At the PBE level, the (100) surface of NiFe in C2/m (4.1 Å film) shows a surface formation energy of 2.00 J/m2.
According to PBEsol, a rock-salt zirconium mononitride(110) slab in Fm-3m, cubic (t<sub>film</sub> = 8.1 Å) (remark: doubtful: it includes the strain energy of another functional's geometry) has a surface formation energy of 2.90 J/m2.
According to r2SCAN, a rhombohedral BeGeAs<sub>2</sub>(11-20) slab in R3m, rhombohedral (t<sub>film</sub> = 5.7 Å) (remark: doubtful: it includes the strain energy of another functional's geometry) has a surface formation energy of 0.86 J/m2.
At the RPBE level, the (001) surface of FeB-type TiSi in Pnma (7.4 Å film) (remark: doubtful: it includes the strain energy of another functional's geometry) shows a surface formation energy of 2.33 J/m2.
According to PBE, the (100) surface of Co2NiAl in I4/mmm (3.6 Å film) has a surface formation energy of 2.10 J/m2.
At the PET-OMAD-S (machine-learned potential) level, the (110) surface of rock-salt LaSe in Fm-3m (10.6 Å film) shows a surface formation energy of 0.70 J/m2.
According to PBE, the (001) surface of Ru2GaP in P21 (9.7 Å film) has a surface formation energy of 1.64 J/m2.
According to rev-vdW-DF2, a tetragonal GaRu<sub>3</sub>(100) slab in I4/mmm, tetragonal (t<sub>film</sub> = 7.4 Å) (remark: doubtful: it includes the strain energy of another functional's geometry) has a surface formation energy of 2.66 J/m2.
According to RPBE, the (11-20) surface of GaBAs2 in R3m (3.7 Å film) (remark: doubtful: it includes the strain energy of another functional's geometry) has a surface formation energy of 0.20 J/m2.
At the revPBE level, a hexagonal molybdenum phosphide(11-20) slab (t<sub>film</sub> = 8.0 Å) (remark: doubtful: it includes the strain energy of another functional's geometry) shows a surface formation energy of 2.33 J/m2.
According to SCAN, a monoclinic GaInN<sub>2</sub>(010) slab in Cm, monoclinic (t<sub>film</sub> = 5.0 Å) (remark: doubtful: it includes the strain energy of another functional's geometry) has a surface formation energy of 1.69 J/m2.
At the PBE level, a tetragonal SnZnNiFe(110) slab in P4mm, tetragonal (t<sub>film</sub> = 8.6 Å) shows a surface formation energy of 0.59 J/m2.
According to PBEsol, a monoclinic MoWSi<sub>4</sub>(100) slab in C2/m, monoclinic (t<sub>film</sub> = 4.0 Å) has a surface formation energy of 2.50 J/m2.
At the r2SCAN level, a tetragonal GaInAg<sub>2</sub>Se<sub>4</sub>(100) slab in I-4, tetragonal (t<sub>film</sub> = 9.0 Å) shows a surface formation energy of 0.62 J/m2.
According to PBE, a tetragonal Al<sub>2</sub>GaInN<sub>4</sub>(100) slab in I-4, tetragonal (t<sub>film</sub> = 11.5 Å) has a surface formation energy of 2.42 J/m2.
According to LDA, the (110) surface of AgCuNiSn in F-43m (8.9 Å film) (remark: doubtful: it includes the strain energy of another functional's geometry) has a surface formation energy of 1.18 J/m2.
According to PET-OMat-S (machine-learned potential), a trigonal Y<sub>3</sub>Si<sub>2</sub>I(11-20) slab in P-3m1, trigonal (t<sub>film</sub> = 8.3 Å) has a surface formation energy of 0.97 J/m2.
According to PET-OMat-S (machine-learned potential), a tetragonal IrLaGe<sub>3</sub>(100) slab in I4mm, tetragonal (t<sub>film</sub> = 6.7 Å) has a surface formation energy of 0.93 J/m2.
According to r2SCAN, an orthorhombic In<sub>4</sub>Cu(110) slab in Ccce, orthorhombic (t<sub>film</sub> = 5.4 Å) (remark: doubtful: it includes the strain energy of another functional's geometry) has a surface formation energy of 0.50 J/m2.
According to PBE, a monoclinic AlGaInP<sub>3</sub>(010) slab in Cm, monoclinic (t<sub>film</sub> = 7.9 Å) (remark: doubtful: it includes the strain energy of another functional's geometry) has a surface formation energy of 0.71 J/m2.
According to PBEsol, a hexagonal CuNi(11-20) slab in P-6m2, hexagonal (t<sub>film</sub> = 3.7 Å) has a surface formation energy of 2.40 J/m2.
According to PBEsol, the (010) surface of GaPN2O in Cm (8.8 Å film) has a surface formation energy of 2.13 J/m2.
According to LDA, a rhombohedral Cu<sub>4</sub>Ag<sub>3</sub>Pt(11-20) slab in R3m, rhombohedral (t<sub>film</sub> = 5.4 Å) (remark: doubtful: it includes the strain energy of another functional's geometry) has a surface formation energy of 1.94 J/m2.
At the PBE level, a tetragonal strontium nickel tungstate(100) slab (t<sub>film</sub> = 11.2 Å) (remark: not the ground state) shows a surface formation energy of 0.99 J/m2.
According to r2SCAN, a theta-aluminum oxide(001) slab (t<sub>film</sub> = 22.0 Å) has a surface formation energy of 1.73 J/m2. In experiments on Al2O3 (phase not stated), the mean surface energy is 0.905 J/m² (polycrystal).
According to PET-OMat-S (machine-learned potential), a monoclinic Ni<sub>2</sub>GeSi(010) slab in P2<sub>1</sub>/m, monoclinic (t<sub>film</sub> = 8.4 Å) has a surface formation energy of 1.50 J/m2.
According to PBE, a tetragonal ZnMgO<sub>2</sub>(001) slab in I4<sub>1</sub>/amd, tetragonal (t<sub>film</sub> = 8.6 Å) has a surface formation energy of 0.71 J/m2.
At the LDA level, a hexagonal CoMn(11-20) slab in P-6m2, hexagonal (t<sub>film</sub> = 6.1 Å) (remark: doubtful: it includes the strain energy of another functional's geometry) shows a surface formation energy of 4.16 J/m2.
At the PBE level, the (11-20) surface of YAlO3 in R-3c (5.3 Å film) shows a surface formation energy of 1.11 J/m2.
According to LAK, a tetragonal Pb<sub>2</sub>SSe(110) slab in P4mm, tetragonal (t<sub>film</sub> = 18.4 Å) (remark: doubtful: it includes the strain energy of another functional's geometry) has a surface formation energy of 0.20 J/m2.
According to r2SCAN, a B1 zirconium monocarbide(110) slab (t<sub>film</sub> = 9.9 Å) has a surface formation energy of 3.43 J/m2. In the lab, ZrC (Fm-3m) shows a mean surface energy of 0.9 J/m².
At the r2SCAN level, an orthorhombic CrTi<sub>2</sub>N<sub>3</sub>(001) slab in Immm, orthorhombic (t<sub>film</sub> = 13.2 Å) (remark: doubtful: it includes the strain energy of another functional's geometry) shows a surface formation energy of 2.74 J/m2.